DFT results

Within RPBE//rev-vdW-DF2, the reaction of adsorbed cyclo[C(C(C)(CH3))CHCHC(CH2)CHCH] with adsorbed O to adsorbed cyclo[C(C(C)(CH3))CHCHC(CH)CHCH] and OH on Ru(10-11) (remark: not checked against measurements) is found to have a ΔE_r (each adsorbed species calculated separately) of 0.61 eV. Within r2SCAN, a Ga atom (bonded to 4 O; 3.04 Å from the defect) at interstitial H (charge -1; as a hydroxyl; nearest metals In at 2.6 Å, Zn at 2.7 Å, In at 2.7 Å, Ga at 3.0 Å and Ga at 3.1 Å) in amorphous InGaZnO4 of low density (4.75 g/cm³) (remark: not checked against measurements; a learned potential made the glass; metals trap two of the electrons, and in HSE06 such forms are almost never as stable as charge +1; without the cell's charged background, about 0.2 eV higher per unit of positive charge; with the core hole its sign may differ) is found to have an initial-state Ga 1s core-level binding energy shift relative to the Ga average in the defect-free film of -0.17 eV and a change in the atom's initial-state Ga 1s binding energy on introducing the defect of -0.17 eV. Within HSE06 + Boltzmann transport with a constant mean free path, Lu3Ru [#62] (structure optimized with r2SCAN, axes chosen so that b > a > c) (remark: the same calculation in r2SCAN missed its lab check) is found to have a single-band carrier concentration at 295 K from the absolute value of the mean R_H of 0.588 ×10²² cm⁻³ and a Hall mobility μ_H at 295 K per nanometer of mean free path of 2.64 cm²/(V s). F⁻-promoted hydrolytic cleavage of the Si–N bond of Si(NH2)2(OH)-NHSiH3 (a cluster representing silicon nitride) in water (with 3 extra explicit water molecules and 1 M etchant, via an associative route) was studied in PBE0-D3(BJ)/SMD//B3LYP-D4 (remark: this method missed its lab check), where its Gibbs free energy of the reactant complex relative to the separated reactants at 25 °C equals 10.0 kJ mol⁻¹, its G(TS1) − G(separated reactants) for Si–O formation at 25 °C equals 76.3 kJ mol⁻¹, its Gibbs free energy of the first intermediate (adduct) relative to the separated reactants at 25 °C equals 59.1 kJ mol⁻¹, its Gibbs free energy change from the isolated reactants to the second transition state (involving 2 H transfers) at 25 °C equals 56.4 kJ mol⁻¹, its ΔG of the second intermediate vs. separated reactants (adduct, 25 °C) equals 2.1 kJ mol⁻¹ and its Gibbs free energy of the third intermediate (adduct) relative to the separated reactants at 25 °C equals 50.7 kJ mol⁻¹.